Computed values

In3Al2P5 (Imm2) by PBEsol -> minimum optical phonon frequency ω_min at the Γ point (imaginary modes negative) 58.25 cm⁻¹, mean electronic dielectric constant ε_∞ 9.796, mean long-wavelength refractive index 3.130
Zn₂SnGeO₆ (No. 146) by PBEsol -> lattice constant a 5.161 Å, c-axis lattice parameter 13.58 Å, mass per unit volume 6.648 g/cm^3, average nearest-neighbour interatomic distance 1.944 Å, shortest Zn–neighbor distance in the first coordination shell 1.979 Å, maximum first-shell bond length around zinc 1.998 Å
SiGe (P63/mmc) by SevenNet-l3i5 (machine-learned potential) -> VRH shear modulus G 22.36 GPa, polycrystalline Young's modulus (Hill) 61.85 GPa, relative energy E_rel (reference: Imm2 structure) 257.7 meV/atom, Poisson's ratio ν_H in the Hill approximation 0.383, longitudinal wave velocity of the polycrystalline aggregate 5.028 km/s, S-wave velocity of the polycrystalline material 2.192 km/s
α-cristobalite SiO₂ by PBEsol (remark: doubtful: it includes the strain energy of another functional's geometry) -> relative energy E_rel (reference: P213 structure) -9.32 meV/atom
PbO, nanosheet by HSE06 -> calculated band gap 3.52 eV
Au₂NiAg (No. 216) by PBEsol -> ⟨v_F⟩ 5.391 10⁵ m/s
SnSi2O6 (C222) by rigid-ion Morse (force field) -> volume 16.8 Å³ per atom
TiCrC (No. 156) by optB88-vdW -> E_form -0.39 eV/atom
PdNiAgIn₂ (No. 156), biaxially strained by +1.5% in the (0001) plane by PBEsol -> volume 18.1 Å³ per atom
alpha-LiAlO2 (R-3m), -1.5% uniaxial strain along [0001], other dimensions held by HSE06@PBE -> calculated band gap 8.09 eV
SnTe, sheet, -0.75% uniaxial strain in its plane, at right angles to a shortest lattice vector by RPBE (remark: doubtful: the k-points may have missed a band edge, or a crossing of bands) -> E_vac − E_CBM 3.15 eV
WMo (No. 65) by PW91 -> density of electronic states g(E) within roughly 0.2 eV on either side of the Fermi level 0.546 states/eV per atom, ⟨v_F⟩ 7.563 10⁵ m/s